First-principles data

transition-state theory on optB88-vdW//r²SCAN+rVV10 gives MoOCl4 adsorbed on a full inhibitor layer of acetic acid (bound by AcOH + OH* → C2H3O2* + H2O; 3.4 per nm²), less one molecule per cell, on amorphous SiO₂ with 4.1 OH/nm² (supercell area of 1.45 nm²) (remark: not checked against measurements; one patch of a glass that a learned potential made; the slab has a lower form; with estimated vibrations) an Arrhenius activation energy Ea,des for desorption of the intact molecule, T = 400 °C of 1.00 eV, a log10(k_des/s⁻¹) for molecular desorption at 250 °C of 7.8, a log10(k_des/s⁻¹) for molecular desorption at 400 °C of 10.0 and a log10(k_des/s⁻¹) for molecular desorption at 550 °C of 11.3. r²SCAN-D4/SMD//B3LYP-D4 predicts that the process HF + SiH₂(GeH₃)₂ → SiHF(GeH₃)₂ + H₂ in the aqueous phase (1 M undissociated species in pure water, implicit solvent only) (remark: checked against only a few measurements; the continuum hydrates HF too weakly) has a G(products) − G(reactants) at 25 °C of -81.6 kJ mol⁻¹. r2SCAN meta-GGA gives a Zn atom (bonded to 3 O; to 4 O without the defect; 2.71 Å from the defect) at interstitial H (charge -1; as a hydroxyl; nearest metals Ga at 2.5 Å, Ga at 2.7 Å, In at 2.7 Å, Zn at 2.7 Å and Ga at 2.8 Å) in amorphous-phase InGaZnO₄ (remark: not checked against measurements; a learned potential made the glass; it may ionize in a larger cell; metals trap two of the electrons, and in HSE06 such forms are almost never as stable as charge +1; includes a lasting rearrangement of the glass; without the cell's charged background, about 0.2 eV higher per unit of positive charge; with the core hole its sign may differ) an initial-state contribution to the Zn 1s binding energy shift from the average over Zn atoms in the defect-free film of 1.14 eV and an initial-state Zn 1s core-level shift (CLS) from the same atom's binding energy in the pristine structure of 0.40 eV. r²SCAN with HSE06 band edges predicts that interstitial Ru in anatase TiO2 (space group I41/amd) (with the pure elements as reservoirs) (remark: a lower state may be missing; an unsure finite-size correction; the guest may have taken a host atom's site; not checked against measurements) has a defect formation energy E^f for a mid-gap Fermi level of -0.81 eV and a thermodynamically stable charge state at EF = E_VBM + Eg/2 of 4 e. r²SCAN on r²SCAN+rVV10 geometries gives a surface Pt atom (bonded to 9 Pt, and to Mo of the adsorbate; 0.1 Å above the adsorbate-free surface's top heavy atom) beside the adsorbed product of the step MoO2Cl2 → MoO2Cl* + Cl* on uncovered (111) face of platinum (at a coverage of 0.94/nm²) (remark: the program warned about the relaxation's electronic state; the product may have lower forms) a Bader charge on Pt in the ground state of -0.27 e and a net Bader charge of the core-ionized platinum atom, core-hole charge included of -0.21 e. harmonic transition-state theory on optB88-vdW//rev-vdW-DF2 gives W(CH₃)₄* → W(CH₃)₃* + CH₃* on Si-terminated tetragonal WSi₂(112) (remark: the same calculation in rev-vdW-DF2 missed its lab check on barriers; no saddle, as the path falls straight to the products) a log10 of the forward rate constant in s⁻¹ at 200 °C of 12.4, a log10 of the forward rate constant in s⁻¹ at 300 °C of 12.5, a log10 of the forward rate constant in s⁻¹ at 400 °C of 12.5 and a 300 °C reverse rate constant per site at unit coverages, log10(k/s⁻¹) of 0.9. r²SCAN + T-matrix and Boltzmann transport predicts that P on the O site (P_{O}) in bixbyite In₂O₃ (space group Ia3̄) (1E20 defects/cm3 of charge +1, P relaxes away from the ideal site, no phonon scattering by carriers, single-mode RTA, 300 K) (remark: this method missed its lab check on dopants that give free carriers; the defect's scattering is probably a little low) has a 50% accumulation frequency of the lattice thermal conductivity of 1.2 THz and a phonon MFP Λ at κ_cum/κL = 50% of 180 nm. ωB97M-V//ωB97X-D3(BJ) gives the gas-phase dissociative electron attachment e⁻ + BH2(iPr) → BH(iPr)⁻ + H (remark: not checked against measurements; a ground state's spin is unsure) a thermochemical threshold Eth(0 K) of 4.26 eV. r²SCAN with HSE06 band edges predicts that Mo on the Ga site (Mo_{Ga}) in CuAu-ordered GaAlAs₂ (alloy with an ordered atomic arrangement) has a ZPL energy for hole capture by the 0 charge state of 1.07 eV, a lattice relaxation energy for hole capture by the 0 charge state of 0.08 eV and a full width at half maximum of the emission band at 300 K for hole capture at charge 0 of 0.15 eV. LAK on r²SCAN geometries predicts that an O atom (neighbours Ga at 1.85 Å (which has 4 O), Zn at 2.07 Å (5 O), In at 2.26 Å (5 O), Zn at 2.41 Å (4 O); 2.43 Å from the defect) at an O vacancy (charge +1; the missing O was bonded to 1 Ga and 2 Zn; nearest metals Zn at 1.6 Å, Ga at 1.8 Å, Zn at 2.4 Å, Zn at 2.6 Å and Ga at 2.8 Å) in amorphous InGaZnO_x (In/Ga/Zn molar ratio 1/3/6) (remark: not checked against measurements; a learned potential made the glass; this form is never the stable one in HSE06) has a ¹⁷O isotropic hyperfine coupling constant of -56.1 MHz, a smallest-magnitude ¹⁷O A-tensor principal component of -41.6 MHz, a ¹⁷O hyperfine coupling Ayy (intermediate-magnitude principal value) of -41.9 MHz and a largest-magnitude principal value of the ¹⁷O hyperfine tensor of -84.8 MHz. r²SCAN+rVV10//rev-vdW-DF2 gives the overall reaction Mo(C₆H₆)₂(g) + 12 HCOOH(g) → Mo(s) + 24 CO(g) + 18 H₂(g) (remark: this method missed its lab check, putting depositions too far uphill) an electronic reaction energy ΔEr of 30.63 eV, a reaction Gibbs energy at 200 °C with all gaseous species at partial pressures of 1 bar of 6.37 eV, a reaction Gibbs energy at 300 °C with all gaseous species at partial pressures of 1 bar of 2.30 eV and a reaction Gibbs energy at 400 °C with all gaseous species at partial pressures of 1 bar of -1.79 eV. rev-vdW-DF2 predicts that the reaction Ru(EtCp)2* → Ru(cyclo[C(CHCH3)CHCHCHCH])(EtCp)* + H* on Ru(0001) precovered with 5.0 O per nm² (A = 1.59 nm²) (remark: the barrier may be too high, as the path starts above the reactants' lowest state) has a r(C···H) of the scissile bond in the transition structure of 1.50 Å, a modulus of the imaginary harmonic frequency of the transition structure on a rigid slab of 869 cm⁻¹, a q_Bader(ads) at the TS of 0.07 e and a ΔE_ZPE‡ for the forward reaction of -0.14 eV. PBEsol ΔSCF on HSE06 geometries gives an In atom (bonded to 6 O at 2.05 to 2.38 Å; 5.5 Å into the amorphous InGaZnO4 from the interface) in a stack of amorphous HfO2 on amorphous InGaZnO4 (remark: atoms' shifts narrowly missed their lab check; one small model of the interface) a ΔBE(In 3d) vs. the amorphous InGaZnO₄ interior mean of -0.01 eV, an initial-state contribution to the In 3d core-level shift relative to the mean line inside the amorphous InGaZnO₄ of -0.03 eV and a screening contribution to the In 3d binding energy shift relative to the average in the amorphous InGaZnO₄ interior of 0.02 eV. transition-state theory on optB88-vdW//r²SCAN+rVV10 predicts that the reaction SiMe3(NMe2) → SiMe3* + NMe2* (SiMe3(NMe2) = (dimethylamino)trimethylsilane) on clean (111) facet of Ir (supercell area 1.02 nm², p_gas = 10 Pa) (remark: r2SCAN+rVV10 missed its lab check on sticking probabilities; a structure isn't fully relaxed; with estimated vibrations) has a log10[k(250 °C)/s⁻¹] for the adsorbed precursor state reacting of 1.3. r²SCAN-D4/SMD//B3LYP-D4 predicts that the Si–O bond-breaking step in the wet etching of SiO₂ (modeled by the SiF₃-OSiH₃ cluster) by aqueous HF with acetic acid (3 extra explicit H2O, [preassociated etchant] = 1 M, associative mechanism) (remark: this method missed its lab check) has an activation free energy at 25 °C (largest rise from the reactants or any earlier minimum) of 23.7 kJ mol⁻¹ and a log₁₀(k_TST/s⁻¹) per bond (25 °C, [preassociated etchant] = 1 M) of 8.6. CCSD(T)//ωB97X-D3(BJ) predicts that the gas-phase dissociative ionization e⁻ + SnCl(OEt) → Sn(OEt)⁺ + Cl + 2 e⁻ (remark: not checked against measurements) has a thermochemical threshold Eth(0 K) of 10.52 eV. HSE06 hybrid DFT gives C on the N site (C_{N}) in Al₇BN₈ (space group Cm) (ordered alloy, Wyckoff position 2a, neighbors: 1 B + 3 Al, mean distance 1.83 Å) (remark: a charge may not be stable; not checked against measurements) a zero-phonon line for electron capture in charge state 0 of 3.44 eV, a reorganization energy for electron capture by the q = 0 defect of 1.10 eV, an avg. phonon energy (e⁻ capture at q = 0) of 78 meV, a lower bound to the Huang-Rhys S factor for electron capture at a centre in charge state 0 of 14.1, a classical activation energy for non-radiative electron capture by a centre of charge 0 of 1.25 eV and a peak photon energy emitted if electron capture by the 0 charge state is radiative of 2.34 eV. r2SCAN meta-GGA gives a Zn atom (bonded to 4 O; 3.39 Å from the defect) at an O vacancy (charge 0; the missing O was bonded to 1 Ga and 2 Zn; nearest metals Ga at 1.6 Å, Zn at 1.7 Å, Zn at 1.7 Å, Zn at 3.0 Å and Zn at 3.2 Å) in amorphous InGaZnO_x (In/Ga/Zn molar ratio 5/1/3) (remark: such values missed their lab check; a learned potential made the glass) a zinc-67 quadrupolar coupling C_Q of 13.4 MHz and an asymmetry parameter η of the electric field gradient tensor of 0.26. rev-vdW-DF2 gives RhF* → Rh* + F* on B-precovered Rh(111) (23.8 B/nm²) (A = 1.01 nm²) (remark: this method missed its lab check on clean surfaces' barriers; the layer has a lower arrangement that the search missed; the saddle has no imaginary mode on a rigid slab; the surface itself rearranges; counts from the reactant's rearranged layer) a transition-state destabilisation relative to the clean surface, both energies referenced to the gas (positive = less stable) of -2.51 eV. BEEF-vdW on rescaled rev-vdW-DF2 geometries predicts that S_Ni in FM Ni(111) (site depth 2.0 Å) (remark: the same calculation in rev-vdW-DF2 missed its lab check on pure metals) has a substitutional defect formation energy E_f (μ_S from gas-phase H₂S minus H₂, μ_Ni from the ferromagnetic elemental solid) of 0.64 eV and an energy change on moving the impurity to this site from an equivalent site 4.0 Å below the surface of 0.04 eV. vdW-DF2 predicts that Hf(OtBu)4 adsorbed on bare TiN(100) (not dissociated, surface concentration 0.56E14 cm-2) (remark: the same calculation in r2SCAN+rVV10 missed its lab check) has a binding energy to the surface (negative if bound) of -2.29 eV. ωB97M-V/SMD//B3LYP-D4 with 12 explicit outer waters and a learned potential's vibrations predicts that the aqueous conversion of [Hf(HPO4)(H2O)6]²⁺ (dodecahedral, singlet, ligand bound by 2 phosphoryl O, protonated at phosphoryl O) to [Hf(H2PO4)(OH)(H2O)5]²⁺ (pentagonal bipyramidal, singlet, ligand bound by 1 phosphoryl O, protonated at phosphoryl O ×2) (balanced by liquid water; ligand, in any protonation state: phosphate) (remark: not checked against measurements; unsure by about 10 kJ/mol) has a standard Gibbs energy change at 25 °C of 4.0 kJ mol⁻¹. HSE06 hybrid DFT gives a Zr atom (bonded to 6 O at 2.01 to 2.48 Å; 4.8 Å into the amorphous Hf0.5Zr0.5O2 from the SiO2/Hf0.5Zr0.5O2 interface nearest the channel's upper face) in a stack of Hf0.5Zr0.5O2/SiO2 on Si(001) (remark: one small model of the interface) a net charge on Zr from ground-state IAO population analysis of 1.64 e. optB88-vdW//rev-vdW-DF2 predicts that C₆H₆* on Si-terminated C54-TiSi₂(111) (remark: the same calculation in rev-vdW-DF2 missed its lab check) has a ΔE_ads (negative for stable adsorption) of -0.57 eV and a ΔEf [CH₄(g)/H₂(g) reference] of 5.71 eV.